hexagonal Al23Cr4 (P6_3/mmc)
functional: DFT-r2SCAN
lowest optical phonon frequency at Γ (imaginary shown as negative): 72.57 cm^-1

H2Mg2O3 (P-3m1)
functional: G0W0+BSE
exciton binding energy (lowest direct state): 0.726 eV
lowest bright exciton energy: 6.214 eV
n at 589 nm including e–h interaction: 1.611

hexagonal Sn4N2TeSe (P-6m2)
functional: HSE12
cell volume per atom: 20.3 Å3/atom

monoclinic Bi2In8AsP3 (Pm)
functional: DFT-r2SCAN
Debye temperature ΘD from the average sound velocity: 201.7 K